DFT results

Compound & Symmetry & System & Functional & Remark & Result \\
\hline
double perovskite PtMgLa2O6 & - & (001) surface, a half-occupied layer of La2O2 termination above 2 O & DFT-r2SCAN & - & surface energy γ 1.93 J/m2 \\
Al2InAs3 & #9 & As_In center & r2SCAN+rVV10 with HSE06 band edges & - & full width at half maximum of the emission band at room temperature for electron capture at charge +1 0.25 eV \\
SrCaMn2O6 & Pmc21 & (010) surface, ending in 2 O over O & r2SCAN+U & - & surface energy γ 1.33 J/m2 \\
SrBi6O4(PO4)4 & P-1 & Li on Sr's site, in the growth that favours it most & r2SCAN with HSE06 band edges & further charges may be stable & formation energy E_f of the defect with charge 0 for a Fermi level at the top of the valence band 1.41 eV; formation energy E_f of the defect with charge -1 for a Fermi level at the top of the valence band 2.24 eV \\
WPO4F & #15 & (001) surface, PF termination above O, from the bulk band edges & DFT-HSE06 & - & electron affinity (EA) 4.11 eV \\
NbRbOBr2Cl2 & #5 & - & r2SCAN+rVV10 & - & layer height h from lowest to highest nucleus 3.76 Å; layer-to-layer distance in the crystal 6.18 Å; minimum interlayer atom–atom distance 3.70 Å \\
rock-salt magnesium monoxide & - & F diffusing interstitially, singly positive & DFT-r2SCAN & At the highest saddle the closed shell isn't the lowest electronic state; this method missed its lab check & migration energy for three-dimensional diffusion 2.46 eV \\
full-Heusler TiFe2Si & - & Ga_Si center & r2SCAN with HSE06 band edges & - & charge-state transition level (0/-) referenced to the VBM 0.00 eV; charge-state transition level (0/-) under the CBM 1.93 eV \\
BaP4Te2 & #62 & V_P center, site 4c at 0.38 0.25 0.12 & DD-RSH-CAM & further charges may be stable & charge-state transition level (+/-) referenced to the VBM 1.11 eV; charge-state transition level (+/-) under the CBM 0.61 eV \\
Cu3(SeO3)2F2 & C2/m & - & r2SCAN+rVV10 & - & calculated electronic band gap of a single layer 1.25 eV; calculated minimum direct band gap of the monolayer 1.28 eV \\
Hf8C4N & #166 & (10-11) surface, 4 Hf termination above C2N & DFT-r2SCAN & - & work function Φ 4.59 eV \\
ordered Mg0.5Zn0.5S & #26 & Zn_S center, site 2a at 0 0.17 0.39, in the growth that favours it most & r2SCAN with HSE06 band edges & further charges may be stable & defect formation energy E^f for a mid-gap Fermi level 2.81 eV \\